DFT results

1. (001)-oriented TiCuSb surface in I4/mmm, 13.4 Å thin film: HSE06 electron work function 3.7 eV
2. α-silver gallium oxide in R-3m, substitutional Au impurity at the Ga site, site fraction 1/7: PBEsol+SOC net μ_spin per cell 1.953 Bohr magnetons, largest local magnetic moment (spin contribution) 0.773 Bohr magnetons, maximum absolute m_orb over all atomic sites 0.272 Bohr magnetons
3. CsRbLa2O4 in P-6m2, neutral Rb antisite on the Cs site, simulation box of 32 atoms: DD-r2SCANH calculated widest gap in the density of states around E_F 5.629 eV, calculated HOMO-LUMO energy gap ΔE_HL 5.629 eV
4. Co4Pd in R-3m, (11-20) surface, 5.1 Å film: HSE06 (remark: doubtful: the cells may be in different spin or electronic states, so their differences needn't come from the stated change) N(E) within ~0.2 eV of E_F 0.189 states/eV per atom, spin polarization near the Fermi level 27.90 %, largest local magnetic moment (spin contribution) 2.259 Bohr magnetons
5. Sn2Si5Ge7 in P1, substitutional P impurity at the Ge site (site 2 of 7), site fraction 1/14: TPSS calculated widest gap in the density of states around E_F 0.299 eV, calculated HOMO-LUMO energy gap ΔE_HL 0.000 eV
6. (100)-oriented Nb6Mo surface in C2/m, 10.2 Å thin film: SOGGA electron work function 4.0 eV
7. SnHf2MoS8 in C2/m, neutral Hf vacancy, 24-atom cell, from the pure elements: PET-OMat-S (machine-learned potential) defect formation enthalpy ΔH_f 6.7 eV
8. (11-20)-oriented Cd4SnS4Se surface in R3m, 5.8 Å thin film: HSE06 (remark: doubtful: the cell's symmetry or starting geometry may have kept it from a lower structure) IP 4.7 eV